Simulation summary

- SrGa3Si (I4mm): GGA-PBEsol product of resistivity and electron mean free path along the c direction 52.93 10⁻¹⁶ Ω m², Poisson's ratio (Hill) 0.273, longitudinal sound velocity vl (polycrystalline) 4.463 km s⁻¹, polycrystalline transverse sound velocity 2.494 km s⁻¹, ΘD (elastic) 303.0 K
- hexagonal CaCd₅ (P6/mmm), constrained to the CaAu₅ lattice: r²SCAN product of resistivity and electron mean free path along the c direction 12.62 10⁻¹⁶ Ω m²
- trigonal In₂AlP₃ (P-3m1), (0001) biaxial strain, ε = -2%: GGA-PBEsol product of resistivity and electron mean free path along the c direction 11.98 10⁻¹⁶ Ω m², strain energy per atom 6.572 meV per atom, half-trace of the in-plane stress tensor (compression negative) -2.849 GPa
- tetragonal BaAuInGe₂ (I4mm): r²SCAN product of resistivity and electron mean free path along the c direction 25.87 10⁻¹⁶ Ω m²
- tetragonal ZrWAg (P4/nmm): r²SCAN product of resistivity and electron mean free path along the c direction 16.48 10⁻¹⁶ Ω m²
- tetragonal SrRuIrAs₂ (I-4m2): r²SCAN product of resistivity and electron mean free path along the c direction 30.75 10⁻¹⁶ Ω m²
- Hf2Pd (I4/mcm): GGA-PBEsol product of resistivity and electron mean free path along the c direction 18.70 10⁻¹⁶ Ω m²
- LuPt3B (P4mm): r²SCAN product of resistivity and electron mean free path along the c direction 18.60 10⁻¹⁶ Ω m²